First-principles data

We ran ωB97M-V without VV10//ωB97X-D3(BJ) on gaseous Mo(dmae) (name: (2-dimethylaminoethoxo)molybdenum) (remark: not checked against measurements) and found that its static electronic polarizability (αxx + αyy + αzz)/3 is 21.2 Å³.
When gaseous WO(NMe2)2 (name: bis(dimethylamido)oxotungsten) is calculated with ωB97M-V without VV10//ωB97X-D3(BJ) (remark: not checked against measurements), the static electronic polarizability (αxx + αyy + αzz)/3 is 18.3 Å³.